| Crystal | Case | Method | Remark | Result |
|---|---|---|---|---|
| α-Al₂O₃(0001) (hydroxylated, bridging OH: 15.3 nm⁻²) | band of the O-H stretch of hydrogen-bonded OH bonded to two Al and Ti (the lower in wavenumber of 2 such; one mode per cell) at the reacting site after the step O-SiMe3* + TiCl4 → O-TiCl3* + SiMe3Cl (earlier: SiMe3(NMe2) binds at O-H and loses NMe2 as HNMe2), computational cell 1.4 nm² in area | rev-vdW-DF2 | the product may have lower forms | mean length of the bonds involved in the stretch 0.996 angstrom |
| Ir(111), with a quarter layer of O in fcc hollows (2×2) | band of the symmetric Ir-O stretch of OH bonded to two Ir (one mode per cell) at the reacting site after the step Ru(EtCp)2 → C14H17Ru* + H* (Ru(EtCp)2 dissociates at a C-H bond of an ethyl's CH3), 1.0 nm² cell | rev-vdW-DF2 | the product may have lower forms | mean length of the bonds involved in the stretch 2.172 angstrom |
| β-Si₃N₄(0001) (NH₂: 6.0 nm⁻², NH: 6.0 nm⁻²) | band of the symmetric N-H stretch of NH2 bonded to Si (one mode per cell) at the reacting site after the step N-HfCl(NH2)2* + NH3 → N-Hf(NH2)3* + HCl (earlier: HfCl4 binds at N-H and loses Cl as HCl, then NH3 replaces the grafted group's Cl with NH2, releasing HCl (twice)), computational cell 1.5 nm² in area | r2SCAN+rVV10 | the product may have lower forms | mean length of the bonds involved in the stretch 1.014 angstrom; Cartesian force constant of the bonded pair projected onto the bond axis 41.0 eV/Å² |
| α-cristobalite SiO2(101) with 4.9 single silanols per nm² | band of the antisymmetric C-H stretch of CH3 bonded to Si (6 modes per cell) at the reacting site before the step O-SiMe3* + HfCl4 → O-HfCl3* + SiMe3Cl (earlier: SiMe3(NMe2) binds at O-H and loses NMe2 as HNMe2), 1.6 nm² cell | r2SCAN+rVV10 | - | mean length of the bonds involved in the stretch 1.095 angstrom; Cartesian force constant of the bonded pair projected onto the bond axis 30.0 eV/Å² |